Simulation summary

A Zn atom (bonded to 5 O; 2.85 Å from the defect) at interstitial H (charge +1; as a hydroxyl; nearest metals Ga at 2.4 Å, Ga at 2.5 Å, Ga at 2.6 Å, In at 2.8 Å and Zn at 2.8 Å) in amorphous phase of In-Ga-Zn-O with 2:3:1 cation stoichiometry was studied in DFT (r2SCAN) (remark: such values missed their lab check; a learned potential made the glass; the sign means little, as η is near 1), where its quadrupole coupling C_Q of ⁶⁷Zn equals 12.3 MHz and its field-gradient asymmetry η equals 0.97. Y-site Ba (BaY) in Al3N4Y (space group Cm, monoclinic) (ordered alloy) was studied in DFT (r2SCAN), where its Bader charge of the Ba atom (defect charge +1) equals 1.35 e, its Bader charge of the Ba atom (defect charge 0) equals 1.29 e and its Bader charge of the Ba atom (defect charge -1) equals 1.23 e.